r2SCAN+rVV10 gives the band of the O-H stretch of hydrogen-bonded OH bonded to Hf and Si (mixed with the O-H stretch of hydrogen-bonded OH bonded to Si; one mode per cell) at the reacting site after the step O-HfI3* + H2O → O-HfI2(OH)* + HI (earlier: HfI4 binds at O-H and loses I as HI) on α-cristobalite SiO2(101) with 4.9 single silanols per nm² (1.6 nm² cell) (remark: such values missed their lab check in r2SCAN+rVV10; the product may have lower forms) a harmonic wavenumber of 3520 cm-1 and a harmonic wavenumber with D in place of H of 2563 cm-1.
RPBE at r2SCAN's lattice predicts that W on In's site next to interstitial O in bixbyite In2O3 (Ia-3) (charge +1, C1 symmetry, local vibrational mode: the 2nd highest of 5) (remark: its lab check passed, but had no case like this) has a harmonic wavenumber of 726 cm-1.